Rh$_2$CuInB [P4/mmm] / HSE06 / density of states within about 0.2 eV of the Fermi level 0.181 states/eV per atom
LaV$_2$CoIr [Cmcm] / BLYP / density of states within about 0.2 eV of the Fermi level 0.823 states/eV per atom
Mo$_2$CuC [P6$_3$/mmc], cell parameters taken from Nb$_2$CuC / r2SCAN / density of states within about 0.2 eV of the Fermi level 0.545 states/eV per atom
Zr$_2$AlIn [I4/mmm], cell parameters taken from Zr$_2$ZnIn / r2SCAN / density of states within about 0.2 eV of the Fermi level 0.626 states/eV per atom / mean Fermi velocity 4.836 10⁵ m/s / Drude plasma energy (mean over directions) 4.785 eV / Drude plasma energy (in the basal plane) 5.271 eV / Drude plasma energy (along c) 3.623 eV / resistivity times mean free path, ρλ (mean over directions) 11.63 10⁻¹⁶ Ω m²